boron nitride (BN) in F-43m, no. 216, B-site Cu, charge +1, spin 3/2, about Td symmetry, nucleus: B with 4 N at 1.55 to 1.56 Å, 5.13 Å from the atom with the most spin, mean of 12 alike by DFT-HSE06 (remark: in a test radical the isotropic part was over 25% off the all-electron value) -> principal ¹¹B hyperfine value (smallest in size) -0.15 MHz, principal ¹¹B hyperfine value (middle in size) -0.22 MHz, principal ¹¹B hyperfine value (largest in size) 0.70 MHz, core-polarization part of the isotropic ¹¹B hyperfine coupling -0.13 MHz